Y-Zn-Ga compound Y4ZnGa3 in Pmm2, neutral Ga monovacancy (site 1 of 3), 32-atom supercell, referenced to the pure elements by DFT-r2SCAN -> formation energy E_f 2.47 eV
barium iridium nickel arsenide (BaIrNiAs2) in I-4m2, neutral Ni interstitial, 25-atom supercell, referenced to the pure elements by DFT (LDA) (remark: doubtful: it includes the strain energy of another functional's geometry) -> formation energy E_f 0.54 eV
Y4Rh3Au in P4/mmm, neutral Y vacancy (14-fold site), 32-atom cell, from the pure elements by PET-MAD-S 1.6 (machine-learned potential) -> formation energy E_f 3.21 eV
yttrium zirconium tantalum nitride (Y3Zr3TaN8) in R-3m, neutral Y-on-Zr antisite, 30-atom supercell, referenced to the pure elements by DFT-HSE06 (remark: doubtful: it includes the strain energy of another functional's geometry) -> formation energy E_f 0.42 eV
Sc-Au-Ag-Ga compound Sc4Au2AgGa in R-3m, neutral Ag monovacancy, 32-atom supercell, referenced to the pure elements by DFT-PBEsol -> formation energy E_f 1.12 eV
Cd5Zn2STe6 in P1, neutral S interstitial, 28-atom supercell, referenced to the pure elements by DFT-r2SCAN -> formation energy E_f 0.90 eV
Mg-Ag-Ga compound Mg6Ag2Ga in P-3m1, neutral Ag monovacancy, 36-atom supercell, referenced to the pure elements by rVV10 (remark: doubtful: it includes the strain energy of another functional's geometry) -> formation energy E_f 0.94 eV
Pt-Pd-Ga compound PtPd3Ga4 in R3, neutral Pd-on-Pt antisite, 32-atom supercell, referenced to the pure elements by PET-OMat-S (machine-learned potential) -> formation energy E_f 0.03 eV